{"compound": "RbLi2SrSe4", "space_group": "#107", "method": "LDA", "energy of formation [eV per atom]": -1.25}
{"compound": "ruthenium monosilicide", "space_group": "#225", "method": "LDA", "energy of formation [eV per atom]": 0.03, "experimental value": "RuSi (phase not stated): formation enthalpy -67 kJ/mol (298 K)"}